Calculations on TiNbTa₂Si₈ [C222, no. 21] (SL with (m, n) = (1, 1)) with PET-OMAD-S (machine-learned potential) yield a volume of 14.2 Å³/atom.
With DFT-PBEsol, we obtain for Cs₂SnBr₃Cl₃ [R3̄m, no. 166] (SL with (m, n) = (2, 2)) a volume of 33.2 Å³/atom.